Calculated properties

## gaseous MoCp2(NH2), name: amidobis(cyclopentadienyl)molybdenum
G0W0@ωB97X-D3(BJ)//ωB97X-D3(BJ) results
remark: not checked against measurements
binding energy of occupied level 13 (counted from the highest, with levels of like energy grouped): 13.7 eV
binding energy of occupied level 14 (counted from the highest, with levels of like energy grouped): 13.8 eV
binding energy of occupied level 15 (counted from the highest, with levels of like energy grouped): 14.0 eV
binding energy of occupied level 16 (counted from the highest, with levels of like energy grouped): 14.9 eV
binding energy of occupied level 17 (counted from the highest, with levels of like energy grouped): 17.5 eV
binding energy of occupied level 18 (counted from the highest, with levels of like energy grouped): 17.9 eV

## gaseous GeOBr, name: bromooxogermanium
G0W0@ωB97X-D3(BJ)//ωB97X-D3(BJ) results
remark: not checked against measurements
binding energy of occupied level 13 (counted from the highest, with levels of like energy grouped): 29.2 eV

## gaseous BCpCl2, name: dichloro(cyclopentadienyl)borane
G0W0@ωB97X-D3(BJ)//ωB97X-D3(BJ) results
binding energy of occupied level 13 (counted from the highest, with levels of like energy grouped): 18.1 eV
binding energy of occupied level 14 (counted from the highest, with levels of like energy grouped): 18.6 eV

## gaseous CoO2, name: cobalt dioxide
G0W0@ωB97X-D3(BJ)//ωB97X-D3(BJ) results
remark: not checked against measurements; a ground state's spin is unsure; spin-contaminated
binding energy of occupied level 13 (counted from the highest, with levels of like energy grouped): 15.4 eV
binding energy of occupied level 14 (counted from the highest, with levels of like energy grouped): 15.6 eV
binding energy of occupied level 15 (counted from the highest, with levels of like energy grouped): 16.0 eV
binding energy of occupied level 16 (counted from the highest, with levels of like energy grouped): 16.2 eV
binding energy of occupied level 17 (counted from the highest, with levels of like energy grouped): 27.8 eV
binding energy of occupied level 18 (counted from the highest, with levels of like energy grouped): 29.9 eV

## gaseous MoSF4, name: tetrafluorosulfidomolybdenum
G0W0@ωB97X-D3(BJ)//ωB97X-D3(BJ) results
remark: not checked against measurements
binding energy of occupied level 13 (counted from the highest, with levels of like energy grouped): 36.9 eV

## gaseous BMe2(NMe2), name: (dimethylamino)dimethylborane
G0W0@ωB97X-D3(BJ)//ωB97X-D3(BJ) results
remark: not checked against measurements
binding energy of occupied level 13 (counted from the highest, with levels of like energy grouped): 21.0 eV
binding energy of occupied level 14 (counted from the highest, with levels of like energy grouped): 21.7 eV
binding energy of occupied level 15 (counted from the highest, with levels of like energy grouped): 22.7 eV
binding energy of occupied level 16 (counted from the highest, with levels of like energy grouped): 23.1 eV
binding energy of occupied level 17 (counted from the highest, with levels of like energy grouped): 28.1 eV

## gaseous HfBr(NMe2), name: bromo(dimethylamido)hafnium
G0W0@ωB97X-D3(BJ)//ωB97X-D3(BJ) results
remark: not checked against measurements; the spin-orbit correction may lower a closed shell slightly too much
binding energy of occupied level 13 (counted from the highest, with levels of like energy grouped): 23.4 eV
binding energy of occupied level 14 (counted from the highest, with levels of like energy grouped): 27.7 eV

## gaseous CrOBr, name: bromooxochromium
G0W0@ωB97X-D3(BJ)//ωB97X-D3(BJ) results
remark: not checked against measurements
binding energy of occupied level 13 (counted from the highest, with levels of like energy grouped): 23.7 eV
binding energy of occupied level 14 (counted from the highest, with levels of like energy grouped): 28.2 eV
binding energy of occupied level 15 (counted from the highest, with levels of like energy grouped): 28.9 eV

## gaseous SiI(OMe)3, name: iodotrimethoxysilane
G0W0@ωB97X-D3(BJ)//ωB97X-D3(BJ) results
remark: not checked against measurements
binding energy of occupied level 13 (counted from the highest, with levels of like energy grouped): 21.3 eV
binding energy of occupied level 14 (counted from the highest, with levels of like energy grouped): 22.7 eV
binding energy of occupied level 15 (counted from the highest, with levels of like energy grouped): 23.0 eV
binding energy of occupied level 16 (counted from the highest, with levels of like energy grouped): 31.3 eV
binding energy of occupied level 17 (counted from the highest, with levels of like energy grouped): 32.1 eV

## gaseous SeMePh, name: methyl(phenyl)selenium
G0W0@ωB97X-D3(BJ)//ωB97X-D3(BJ) results
binding energy of occupied level 13 (counted from the highest, with levels of like energy grouped): 17.1 eV
binding energy of occupied level 14 (counted from the highest, with levels of like energy grouped): 18.9 eV
binding energy of occupied level 15 (counted from the highest, with levels of like energy grouped): 19.7 eV